Calculated properties

1. the aqueous cleavage of the Si-Ge bond of Si(GeH3)(OH)2-GeH3 (a cluster model of SiGe) by water (helped by NH3), 3 further explicit waters, etchant at 1 mol/L, associative path: ωB97M-V/SMD//B3LYP-D4 (remark: this method missed its lab check; ωB97M-V's barriers for Ge and SiGe are far above those from measured etch rates) gas-phase electronic part of the Gibbs energy barrier at 25 °C -60.4 kJ/mol, continuum solvation part of the Gibbs energy barrier at 25 °C 51.2 kJ/mol, zero-point part of the Gibbs energy barrier at 25 °C 11.1 kJ/mol, thermal enthalpy part of the Gibbs energy barrier at 25 °C -0.1 kJ/mol, entropic (-TΔS) part of the Gibbs energy barrier at 25 °C 55.3 kJ/mol
2. surface obtained from bare a-Al₂O₃ by exchanging 7.2 O per nm² for 2 Cl apiece, reaction O(surface) + 2 HCl(g) → 2 Cl(surface) + H2O(g), 1.11 nm² surface cell: rev-vdW-DF2//r2SCAN+rVV10 (remark: not checked against measurements; a rebuilt layer, which a real surface needn't reach; one patch of a glass that a learned potential made) mean reaction energy (from zero up to this coverage) -0.59 eV, mean reaction energy (from 5.4 per nm² up to this coverage) 0.00 eV
3. B segregated to the Σ17 (530)[001] symmetrical tilt grain boundary in body-centered cubic Mo, interstitially segregated, 3.46 solute atoms per square nanometre: r2SCAN + Landauer transport (remark: this method missed its lab check on pure metals' clean boundaries; the solute changed the boundary's structure; may not be converged) specific resistance added to the clean boundary's -0.027 fΩ m², specific resistance 0.833 fΩ m², mean electron reflection probability 50.0 %, Landauer conductance per area 0.5998 ×10¹⁵ S/m²
4. transition state of the gas-phase protolysis Ni(tmeda)Cl2 + HCOOH → Ni(tmeda)(HCOO)Cl + HCl, triplet path; tmeda: tetramethylethylenediamine: ωB97X-D3(BJ) Ni-Cl distance (breaking bond) 2.83 Å, Ni-Cl Mayer bond order (breaking bond) 0.22, H-O distance (breaking bond) 1.66 Å, H-O Mayer bond order (breaking bond) 0.10, Ni-O distance (forming bond) 2.03 Å, Ni-O Mayer bond order (forming bond) 0.57
5. short-circuited metal-insulator-metal stack (metal: Al(111), insulator: wurtzite Al₀.₆₇Sc₀.₃₃N(0001)), 8 cation planes thick, ordered alloy with zigzag chains of the rarer cation, fcc Al strained to fit the film, abrupt single-domain model, with 1/3 H added for each outermost cation at its top interface, polarized toward the top interface, planes counted from the interface that the polarization points away from: r2SCAN+rVV10 (remark: not checked against measurements; an electrode reconstructed) mean cation Bader charge in cation plane 7 2.23 e, mean cation Bader charge in cation plane 8 2.10 e
6. 6-atom Mn nucleus on a Ru(0001) substrate, no chemical reaction with the support: RPBE (remark: the same calculation in r2SCAN+rVV10 missed its lab check; a larger cell may hold a lower, longer shape) energy of the heaped or upright form less the flat-lying form 1.18 eV
7. polar orthorhombic ZrO₂ with Ge substituting for 3.12% of the cations, fully relaxed, single Zr₃₁GeO₆₄ SQS: HSE06 hybrid DFT (remark: not checked against measurements) Hill bulk modulus 195 GPa, Hill shear modulus 100 GPa
8. WOF₄ + BH₃ → WH(BH₂O)F₄ (addition, gas phase): ωB97X-D3(BJ) transition-state entropy at 298 K and 1 bar (relative to the separated reactants, singlet path, step 2 of 2) -125.5 J/(mol K), zero-point contribution to the transition-state enthalpy (relative to the separated reactants, singlet path, step 2 of 2) 8.4 kJ/mol
9. the gas-phase reaction Ti(MeCp)(OiPr)3 → Ti(MeCp)(OH)(OiPr)2 + propene: ωB97M-V//PBE0-D3(BJ) (remark: not checked against measurements) reaction enthalpy at 298 K 73.6 kJ/mol, Gibbs energy of reaction at 298 K and 1 bar 20 kJ/mol, Gibbs energy of reaction at 500 K and 1 bar -20 kJ/mol, Gibbs energy of reaction at 700 K and 1 bar -60 kJ/mol
10. inward diffusion of P at the Al-terminated γ-TiAl(110) surface, indices of the four-atom cell, 1.5 P atoms/nm², from its most stable site on the surface to that up to 2.15 Å deep: BEEF-vdW on rescaled rev-vdW-DF2 geometries (remark: not checked against measurements; the saddle leads to a state with a displaced host atom) overall barrier (without zero-point energy) 2.12 eV
11. amorphous mixed oxide of indium, gallium and zinc in the atomic proportions 1:3:6, O atom (neighbours Zn at 1.91 Å (which has 3 O), Zn at 1.96 Å (5 O), In at 2.08 Å (4 O); 2.77 Å from the defect) at an O vacancy (charge 0; the missing O was bonded to 1 In, 1 Ga and 2 Zn; nearest metals Ga at 1.7 Å, Zn at 1.7 Å, Zn at 1.9 Å, In at 2.8 Å and Ga at 3.5 Å): HSE06 on r2SCAN geometries (remark: such values missed their lab check; a learned potential made the glass) quadrupole coupling C_Q of ¹⁷O 5.97 MHz, field-gradient asymmetry η 0.32
12. dissociation step *CHCO → *CH + *CO on the (0001) facet of Co: harmonic transition-state theory on rev-vdW-DF2 (remark: this method missed its lab check on barriers) log10 of the forward rate constant in s⁻¹ (200 °C) 8.9, log10 of the forward rate constant in s⁻¹ (300 °C) 9.7, log10 of the forward rate constant in s⁻¹ (400 °C) 10.2, log10 of the backward rate constant in s⁻¹ (300 °C, per site at unit coverages) 4.5
13. the product complex of the gas-phase abstraction MoBr4 + CH3 → MoBr3 + CH3Br, quartet: PW6B95-D3(BJ)//ωB97X-D3(BJ) (remark: not checked against measurements) enthalpy at 298 K relative to the separated reactants -45.6 kJ/mol
14. the fcc Ir(111) / 3 atomic planes of Ta-terminated rock-salt TaN(111) / fcc Ir(111) junction, listed from the bottom up, matched at 4:3:4 surface cells, strained by up to 0.7%, each crystal's close-packed rows turned from the last one's by 30° then 30°, the two leads aligned: PBEsol+SOC + Landauer transport (remark: the same calculation in r2SCAN missed its lab check on sharp joins of pure metals; an idealized interface) specific resistance 0.949 fΩ m², mean electron reflection probability 63.4 %, Landauer conductance per area 0.6687 ×10¹⁵ S/m²
15. interstitial Ru in amorphous Ta₂O₅, +3 charge state, Fermi level at the middle of the gap, averaged over supercells using the most stable site in each: r2SCAN+rVV10 on r2SCAN geometries (remark: not checked against measurements; a learned potential made the glass) solution energy (against bulk Ru) 0.90 eV, solution energy (against a free Ru atom) -5.77 eV
16. an isolated pair of neutral Ge and Kr atoms, lowest electronic state found, relative to the separate atoms: scalar-relativistic Hartree-Fock (remark: not checked against measurements) interaction energy (0.6 Å apart) 1057.8 eV, interaction energy (0.7 Å apart) 587.6 eV, interaction energy (0.8 Å apart) 344.6 eV, interaction energy (0.9 Å apart) 215.3 eV, interaction energy (1 Å apart) 141.2 eV, interaction energy (1.1 Å apart) 95.44 eV